First-principles data

Crystal & Space group & Case & Theory & Result \\
\hline
In3Ga2P3As2 & Cm & - & PBE & lattice constant a 13.77 Å; lattice constant b 4.135 Å; lattice constant c 10.17 Å; density 4.786 g/cm³; mean distance to the nearest neighbour 2.480 Å; β of the conventional cell 119.5 ° \\
Ta3W3Al2 & R32 & point defect Si_Al, 12.5% Si doping & PBEsol & lattice constant a 7.137 Å; lattice constant c 8.720 Å; mean distance from the doped site to its 12 nearest neighbours 2.798 Å; change in volume per atom -0.524 % \\